Calculated properties

compound; space group; theory; energy spacing of the two uppermost valence bands [eV]
RbNbCl6; C2/c; r2SCAN+rVV10; 0.00